At the PBEsol level, ordered Mg0.5Cd0.5C6 (P6/mmm, #191) (at 20 GPa) shows a unit-cell parameter a of 4.241 Å, a lattice parameter c of 8.160 Å, a calculated density of 3.670 g/cm^3, a mean distance to the closest neighbouring atom of 1.556 Å, a shortest Mg–X distance (X in the first shell) of 2.245 Å and a longest Mg–X distance (X = first-shell neighbor) of 2.245 Å.
At the LAK level, HfSiO4 (hafnium silicate) (C2, #5) shows a computed band gap of 4.87 eV. In experiments on HfSiO4 (amorphous), the band gap is 6.0 eV.